DFT results

When substitutional nitrogen (N_O) near the interface in an amorphous Al2O3-on-InGa3Zn2O8 stack, both layers amorphous (1.2 Å from interface 1 in a-Al2O3, coordinated by 2 Al and 1 Ga) is calculated with TASK (remark: one site in one model; one charge is only metastable; the glass itself may hold the carrier; includes a wider rearrangement of the stack; not converged with the cell's size; an unsure charge correction; the same calculation in HSE06 missed its lab check), the thermodynamic charge-state transition energy (+5/+4) measured from the valence band top of amorphous InGa3Zn2O8 is -0.23 eV.
When substitutional nitrogen (N_O) near the interface in an amorphous HfO2-on-InGa3Zn2O8 stack, both layers amorphous (distance from interface 1 into the amorphous InGa3Zn2O8: 0.6 Å) is calculated with HISS (remark: one site in one model; a metastable level in HSE06; the glass itself may hold the carrier; the same calculation in HSE06 missed its lab check), the thermodynamic charge-state transition energy (0/-1) measured from the valence band top of amorphous InGa3Zn2O8 is 3.11 eV.